Cr2Li3NaO8 (C2/m, #12) by PBEsol -> density 2.854 g/cm³, mean distance to the nearest neighbour 1.774 Å, lattice constant a 8.727 Å, lattice constant b 5.814 Å, lattice constant c 6.324 Å, β of the conventional cell 90.30 °
ZnHgS2 (P-4m2) by PBEsol -> density 6.187 g/cm³, mean distance to the nearest neighbour 2.387 Å, mean distance from Hg to its 4 nearest neighbours 2.534 Å, mean distance from Zn to its 4 nearest neighbours 2.338 Å
Ag3Al (Pm-3m, #221) by PBEsol -> density 8.981 g/cm³, mean distance to the nearest neighbour 2.841 Å, lattice constant a 4.017 Å, mean distance from Al to its 12 nearest neighbours 2.841 Å, mean distance from Ag to its 12 nearest neighbours 2.841 Å; vs experimental value: Ag3Al (Mn type (cP20), P4332): density = 8.7 g/cm³
Al3Pt3PdGe (P1, #1) by PBEsol -> density 12.03 g/cm³, mean distance to the nearest neighbour 2.588 Å, lattice constant a 4.874 Å, lattice constant b 4.888 Å, lattice constant c 4.896 Å, mean distance from Pd to its 7 nearest neighbours 2.615 Å
TiW2VO8 (Cm) by PBEsol -> density 6.856 g/cm³, mean distance to the nearest neighbour 1.874 Å, lattice constant a 12.35 Å, lattice constant b 3.859 Å, lattice constant c 6.463 Å, β of the conventional cell 110.8 °
InScSi2O7 (C2, #5) by PBEsol -> density 4.197 g/cm³, mean distance to the nearest neighbour 1.720 Å, mean distance from In to its 6 nearest neighbours 2.180 Å, mean distance from Sc to its 6 nearest neighbours 2.116 Å
Mg10Al3In (Cm) by PBE -> density 2.371 g/cm³, mean distance to the nearest neighbour 2.900 Å, lattice constant a 15.53 Å, lattice constant b 6.110 Å, lattice constant c 7.268 Å, β of the conventional cell 117.0 °
Ag3AuIn4N4I4 (C2) by PBE -> density 6.370 g/cm³, mean distance to the nearest neighbour 2.334 Å, lattice constant a 7.773 Å, lattice constant b 12.99 Å, lattice constant c 7.967 Å, β of the conventional cell 90.20 °